Calculated properties

Calculations on AuMnSb<sub>2</sub> (Pm) with DFT (r2SCAN) yield a Mn atomic magnetic moment μ(Mn) of 4.10 Bohr magnetons.

Calculations on NiMgBaF<sub>6</sub> (P-31c) with r2SCAN+U yield a Ni atomic magnetic moment μ(Ni) of 1.75 Bohr magnetons.

Calculations on Co<sub>15</sub>Fe<sub>2</sub>Y<sub>2</sub> (R-3m) with DFT (r2SCAN) yield an Y atomic magnetic moment μ(Y) of -0.27 Bohr magnetons and a Fe atomic magnetic moment μ(Fe) of 2.92 Bohr magnetons.

Calculations on CoV<sub>8</sub> (I4/mmm) with DFT (r2SCAN) yield a Co atomic magnetic moment μ(Co) of -1.08 Bohr magnetons.

Calculations on C<sub>18</sub>H<sub>20</sub>B<sub>2</sub>F<sub>6</sub>MnN<sub>12</sub>Sb (P-1) with r2SCAN+rVV10 yield a Mn atomic magnetic moment μ(Mn) of 1.61 Bohr magnetons.

Calculations on Mg<sub>3</sub>MnO<sub>8</sub>B<sub>2</sub> (C2/m) with r2SCAN+U yield a Mn atomic magnetic moment μ(Mn) of 2.78 Bohr magnetons.

Calculations on Zr3Ti2Cu3 (Immm) with DFT (r2SCAN) yield a Ti atomic magnetic moment μ(Ti) of -0.46 Bohr magnetons.

With r2SCAN+U, we obtain for RuCrCa₂O₆ (C2/m) a Cr atomic magnetic moment μ(Cr) of 2.25 Bohr magnetons and a Ru atomic magnetic moment μ(Ru) of -1.47 Bohr magnetons.

With r2SCAN+rVV10, we obtain for Tl3U3ZrS8 (R-3m) a U atomic magnetic moment μ(U) of 2.39 Bohr magnetons and a Zr atomic magnetic moment μ(Zr) of 0.22 Bohr magnetons.

Calculations on GaCuTi (Imma) with DFT (r2SCAN) yield a Ti atomic magnetic moment μ(Ti) of 0.99 Bohr magnetons and a Cu atomic magnetic moment μ(Cu) of 0.05 Bohr magnetons.

With DFT (r2SCAN), we obtain for CrNiRh4Ga2 (P4/mmm) a Cr atomic magnetic moment μ(Cr) of 2.65 Bohr magnetons, a Ni atomic magnetic moment μ(Ni) of 1.10 Bohr magnetons and a Rh atomic magnetic moment μ(Rh) of 0.26 Bohr magnetons.

Calculations on ScPaVO6 (C2) with DFT (r2SCAN) yield a V atomic magnetic moment μ(V) of 0.75 Bohr magnetons.

Calculations on SnCrLaO<sub>6</sub> (P-31c) with r2SCAN+U yield a Cr atomic magnetic moment μ(Cr) of 1.04 Bohr magnetons and an O atomic magnetic moment μ(O) of -0.04 Bohr magnetons.

Calculations on V<sub>2</sub>CrSr<sub>3</sub>O<sub>9</sub> (P-3m1) with r2SCAN+U yield a Cr atomic magnetic moment μ(Cr) of 2.28 Bohr magnetons and a V atomic magnetic moment μ(V) of -0.40 Bohr magnetons.

Calculations on Al<sub>16</sub>Fe<sub>7</sub>Zr<sub>6</sub> (Fm-3m) with DFT (r2SCAN) yield a Zr atomic magnetic moment μ(Zr) of 0.09 Bohr magnetons.

Calculations on PuNaCs<sub>2</sub>At<sub>6</sub> (Fm-3m) with r2SCAN+rVV10 yield a Pu atomic magnetic moment μ(Pu) of 4.96 Bohr magnetons.

Calculations on RaPuCl6 (R-3) with r2SCAN+rVV10 yield a Pu atomic magnetic moment μ(Pu) of 3.85 Bohr magnetons.

Calculations on NpSe<sub>2</sub>O<sub>6</sub> (P2<sub>1</sub>/c) with r2SCAN+U yield a Np atomic magnetic moment μ(Np) of 2.63 Bohr magnetons.

With DFT (r2SCAN), we obtain for NpAlF<sub>6</sub> (Fm-3m) a Np atomic magnetic moment μ(Np) of 3.46 Bohr magnetons.

Calculations on ThAg<sub>3</sub>I<sub>8</sub> (R-3m) with r2SCAN+rVV10 yield an Ag atomic magnetic moment μ(Ag) of 0.08 Bohr magnetons.

Calculations on Sc3Co8Zn (R3m) with DFT (r2SCAN) yield a Zn atomic magnetic moment μ(Zn) of -0.06 Bohr magnetons.

With DFT (r2SCAN), we obtain for Pu<sub>3</sub>BaK<sub>4</sub>O<sub>12</sub> (Im-3m) a Pu atomic magnetic moment μ(Pu) of 1.90 Bohr magnetons.

With DFT (r2SCAN), we obtain for PdRh<sub>3</sub>La<sub>2</sub>As<sub>4</sub> (P-4m2) a Pd atomic magnetic moment μ(Pd) of 0.03 Bohr magnetons.

Calculations on Tl2MnSb2Se6 (C2/m) with r2SCAN+rVV10 yield a Mn atomic magnetic moment μ(Mn) of 3.87 Bohr magnetons.

Calculations on IrFe<sub>3</sub>Sc<sub>2</sub> (P6<sub>3</sub>/mmc) with DFT (r2SCAN) yield a Sc atomic magnetic moment μ(Sc) of -0.53 Bohr magnetons, a Fe atomic magnetic moment μ(Fe) of 2.70 Bohr magnetons and an Ir atomic magnetic moment μ(Ir) of 0.47 Bohr magnetons.

Calculations on Mn2TaSe6 (C2/m) with r2SCAN+rVV10 yield a Mn atomic magnetic moment μ(Mn) of 3.47 Bohr magnetons and a Ta atomic magnetic moment μ(Ta) of 0.19 Bohr magnetons.

Calculations on PuYLi<sub>2</sub>S<sub>4</sub> (P2/m) with DFT (r2SCAN) yield a Pu atomic magnetic moment μ(Pu) of 4.69 Bohr magnetons.

With DFT (r2SCAN), we obtain for RuPt6Zn (P4/mmm) a Ru atomic magnetic moment μ(Ru) of 2.06 Bohr magnetons.

Calculations on CoTl<sub>3</sub>Cl<sub>6</sub> (Cmc2<sub>1</sub>) with r2SCAN+U+rVV10 yield a Co atomic magnetic moment μ(Co) of 2.60 Bohr magnetons.

With r2SCAN+U+rVV10, we obtain for MnAgI<sub>4</sub> (I-4) an Ag atomic magnetic moment μ(Ag) of -0.09 Bohr magnetons, a Mn atomic magnetic moment μ(Mn) of 4.42 Bohr magnetons and an I atomic magnetic moment μ(I) of -0.11 Bohr magnetons.

With DFT (r2SCAN), we obtain for PdNi (R-3m) a Ni atomic magnetic moment μ(Ni) of 1.04 Bohr magnetons and a Pd atomic magnetic moment μ(Pd) of 0.22 Bohr magnetons.

With r2SCAN+rVV10, we obtain for ZrCu<sub>2</sub>NaCl<sub>8</sub> (P-1) a Cu atomic magnetic moment μ(Cu) of 0.36 Bohr magnetons.